the reaction PF3* → PF2* + F* on Ru(0001) by harmonic transition-state theory on rev-vdW-DF2 (remark: this method missed its lab check on barriers) → lg(k_fwd/s⁻¹) at 200 °C 3.2, lg(k_fwd/s⁻¹) at 300 °C 4.9, lg(k_fwd/s⁻¹) at 400 °C 6.1, log₁₀(k_−1/s⁻¹), reverse step, per site with θ = 1 for each reacting adsorbate, T = 300 °C 3.9, log10 of the probability of reaction per surface impingement from the gas at 300 °C 0.0
BHOH(ads) → BH(ads) + OH(ads) on Mo(321) by harmonic transition-state theory on RPBE//rev-vdW-DF2 → lg(k_fwd/s⁻¹) at 200 °C 8.5, lg(k_fwd/s⁻¹) at 300 °C 9.3, lg(k_fwd/s⁻¹) at 400 °C 9.9, log₁₀(k_−1/s⁻¹), reverse step, per site with θ = 1 for each reacting adsorbate, T = 300 °C 3.0